Crystal & System & Functional & Remark & BE(Ge 3d5/2) relative to E$_{vac}$ of the surface prior to adsorption (single-line experimental calibration) [eV] & Binding energy offset of the germanium 3d5/2 photoemission peak from the substrate's own peak [eV] \\
\hline
hydrogen-passivated Ge(100)-2×1 surface with a single H on every dimer atom & surface Ge atom (bonded to 3 Ge, and to Mg of the adsorbate; 0.1 Å above the adsorbate-free surface's top heavy atom) beside the adsorbed product of the step Ge-H* + MgCp2 → Ge-Mg(C5H5)* + CpH, coverage = 0.78/nm2 & HSE06 ΔSCF on r²SCAN+rVV10 geometries & its lab check passed, but had no case like this; a 3p hole stands in for the 3d one; the product may have lower forms & 33.43 & -0.27 \\